Simulation summary

r²SCAN predicts that Sc2TeSe in R-3m has a nearest neighbours (Sc–Se) of 2.69 Å and a nearest neighbours (Sc–Te) of 3.00 Å.

r2SCAN+U predicts that monoclinic Cr₂Te₄O₁₁ in P2₁/c has a nearest neighbours (Te–O) of 1.86 Å and a nearest neighbours (Cr–O) of 1.95 Å.

r²SCAN gives orthorhombic Sc₂Ir₃Si₄ (scandium iridium silicide) in Cmce a nearest neighbours (Ir–Si) of 2.40 Å and a nearest neighbours (Sc–Si) of 2.83 Å.

r²SCAN gives hexagonal intermetallic CoNi₇ in P6̄m2 a nearest neighbours (Co–Ni) of 2.46 Å and a nearest neighbours (Ni–Ni) of 2.46 Å.

r²SCAN predicts that Ta6Mo5Ni in Immm has a nearest neighbours (Ta–Mo) of 2.73 Å and a nearest neighbours (Ta–Ni) of 2.78 Å.

r²SCAN gives monoclinic intermetallic Sc₃Mg₃In₂ in Pm a nearest neighbours (Sc–In) of 2.99 Å, a nearest neighbours (Mg–In) of 3.02 Å, a nearest neighbours (Mg–Mg) of 3.06 Å and a nearest neighbours (Sc–Mg) of 3.07 Å.

r2SCAN+rVV10 gives orthorhombic ordered Cs₂AgAs₀.₅P₀.₅ in Amm2 a nearest neighbours (Ag–P) of 2.44 Å, a nearest neighbours (Ag–As) of 2.54 Å, a nearest neighbours (Cs–P) of 3.69 Å and a nearest neighbours (Cs–As) of 3.70 Å.

r²SCAN gives orthorhombic intermetallic La₃Ag₂Zn₃ in Cmcm a nearest neighbours (Zn–Zn) of 2.58 Å, a nearest neighbours (Ag–Zn) of 2.71 Å, a nearest neighbours (La–Zn) of 3.10 Å and a nearest neighbours (La–Ag) of 3.18 Å.